Calculated properties

* Si(100)-p(2×2) (clean, buckled dimers), C atom (in C12H29N3Ta; bonded to 3 H and C; 1.6 Å above the adsorbate-free surface's top heavy atom; one of 2 alike) of reacted Ta(NtBu)(NEt2)3 (split into C12H29N3Ta (on Si) and C4H10N (on Si)), coverage 0.42 × 10¹⁴ cm⁻²: r2SCAN ΔSCF on r2SCAN+rVV10 geometries (remark: not checked against measurements; other products may be lower) core-level C 1s binding-energy shift (relative to C bonded to 3 H and C in gaseous Ta(NtBu)(NEt2)3, C-C 1.53 Å) -0.10 eV, initial-state part of the C 1s shift (relative to C bonded to 3 H and C in gaseous Ta(NtBu)(NEt2)3, C-C 1.53 Å) 1.46 eV, final-state (screening) part of the C 1s shift (relative to C bonded to 3 H and C in gaseous Ta(NtBu)(NEt2)3, C-C 1.53 Å) -1.56 eV